[MACE-MPA-0 (machine-learned potential)] monoclinic BeZnO2 (space group Cm, no. 8): E_mix (ref. BeO and ZnO, both P63mc) = 45.11 meV atom⁻¹